Within rVV10, a neutral missing platinum atom (v(Pt)) in PtPdSe4 (space group P2/m, #10) (24-site supercell, all Δμ = 0 relative to the elemental phases) (remark: doubtful: the cell, or its vacuum, may be too small for this result) is found to have a ΔE_f of 2.2 eV.
A neutral vanadium-on-antimony antisite defect in SbVC2 (space group R3m, #160) (28-site supercell, all Δμ = 0 relative to the elemental phases) was studied in DFT (PBE), where its ΔE_f equals -0.8 eV.
A neutral Sn-on-Te antisite in Sn3Se2Te (space group P-3m1) (24-atom cell, from the pure elements) was studied in WC (remark: doubtful: it includes the strain energy of another functional's geometry), where its ΔE_f equals 1.4 eV.
Within DFT (PBE), a neutral interstitial lithium atom (Li(i)) in HfNbO4 (space group P-4m2, #115) (24-site supercell, all Δμ = 0 relative to the elemental phases) is found to have a ΔE_f of 1.1 eV.
A neutral strontium-on-calcium antisite defect (Sr(Ca)) in SrCaTi2O6 (space group I-42m, #121) (40-site supercell, all Δμ = 0 relative to the elemental phases) was studied in MACE-MPA-0 (machine-learned potential), where its ΔE_f equals -0.1 eV.
A neutral missing silicon atom (v(Si)) (site 1 of 5) in W4GeSi7 (space group Amm2, #38) (24-site supercell, all Δμ = 0 relative to the elemental phases) was studied in r2SCAN meta-GGA (remark: doubtful: it includes the strain energy of another functional's geometry), where its ΔE_f equals 2.6 eV.
A neutral missing indium atom (v(In)) in Zr2InC MAX phase (32-site supercell, all Δμ = 0 relative to the elemental phases) was studied in DFT (PBEsol), where its ΔE_f equals 2.8 eV.
A neutral missing titanium atom (v(Ti)) (site 1 of 2) in Ti5SiN8 (space group I-4, #82) (28-site supercell, all Δμ = 0 relative to the elemental phases) was studied in LAK (remark: doubtful: it includes the strain energy of another functional's geometry), where its ΔE_f equals 11.1 eV.
A neutral missing molybdenum atom (v(Mo)) (site 1 of 2) in WMoN2 (space group P3m1, #156) (32-site supercell, all Δμ = 0 relative to the elemental phases) was studied in MACE-MPA-0 (machine-learned potential), where its ΔE_f equals 0.8 eV.
Within SevenNet-0 (machine-learned potential), a neutral Ru-on-Re antisite in ReRu (space group R-3m) (32-atom cell, Re-rich) is found to have a ΔE_f of 0.2 eV.
A neutral interstitial copper atom (Cu(i)) in Ga2TeSe (space group P-3m1, #164) (32-site supercell, all Δμ = 0 relative to the elemental phases) was studied in PBE+D3(BJ) (remark: doubtful), where its ΔE_f equals 1.4 eV.
Within DFT (PBE), a neutral missing zinc atom (v(Zn)) in Zn2GaAl3O8 (space group R-3m, #166) (28-site supercell, all Δμ = 0 relative to the elemental phases) is found to have a ΔE_f of 6.1 eV.
A neutral missing nitrogen atom (v(N)) (site 8 of 8) in SnGe2Si3N8 (space group Pm, #6) (28-site supercell, all Δμ = 0 relative to the elemental phases) was studied in DFT (PBE), where its ΔE_f equals 5.0 eV.
A neutral missing boron atom (v(B)) in MoAlB MAB phase (30-site supercell, all Δμ = 0 relative to the elemental phases) was studied in AM05 (remark: doubtful: it includes the strain energy of another functional's geometry), where its ΔE_f equals 1.4 eV.
A neutral Ge vacancy (next to 4 Si) in Si3Ge2Sn (space group Imm2) (30-atom cell, from the pure elements) was studied in DFT (PBEsol), where its ΔE_f equals 1.1 eV.
Within SevenNet-l3i5 (machine-learned potential), a neutral Fe vacancy in L10 FePd (space group P4/mmm) (under +1.2% of biaxial strain in the (001) plane, 32-atom cell, Fe-rich) is found to have a ΔE_f of 1.1 eV.
Within rev-vdW-DF2, a neutral missing sulfur atom (v(S)) in PdSeS (space group P21/c, #14) (24-site supercell, all Δμ = 0 relative to the elemental phases) is found to have a ΔE_f of 2.1 eV.
Within DFT (PBEsol), a neutral beryllium-on-nickel antisite defect (Be(Ni)) in BeNi (space group P4/mmm, #123) (in-plane strain: -0.8% biaxial, plane: (001), cell size: 32 atoms, μ_Be at the Be-rich limit) is found to have a ΔE_f of 0.1 eV.
A neutral indium-on-bismuth antisite defect (In(Bi)) in bismuth indate (BiInO3) (space group R32, #155) (30-site supercell, all Δμ = 0 relative to the elemental phases) was studied in AM05 (remark: doubtful: it includes the strain energy of another functional's geometry), where its ΔE_f equals -1.1 eV.
A neutral interstitial oxygen atom (O(i)) in calcium diantimonide (CaSb2) (space group Cmcm, #63) (30-site supercell, μ_Ca at the Ca-rich limit) was studied in DFT (PBEsol) (remark: doubtful), where its ΔE_f equals -2.6 eV.
A neutral native iodine interstitial (I(i)) in Rb2O6IBr (space group R3m, #160) (30-site supercell, all Δμ = 0 relative to the elemental phases) was studied in r²SCAN+rVV10 (remark: doubtful: it includes the strain energy of another functional's geometry), where its ΔE_f equals 1.7 eV.
A neutral niobium-on-aluminum antisite defect (Nb(Al)) in L21 NbRu2Al (32-site supercell, all Δμ = 0 relative to the elemental phases) was studied in DFT (PBE), where its ΔE_f equals 1.9 eV.
Within PET-OMat-S+D3(BJ) (machine-learned potential), a neutral tellurium-on-antimony antisite defect (Te(Sb)) in antimony telluride (Sb2Te3) (space group R-3m, #166) (35-site supercell, μ_Sb at the Sb-rich limit) is found to have a ΔE_f of 0.9 eV.
Within PET-MAD-S 1.6 (machine-learned potential), a neutral Zr vacancy in C15 ZrZn2 (space group Fd-3m) (24-atom cell, Zr-rich) is found to have a ΔE_f of 2.4 eV.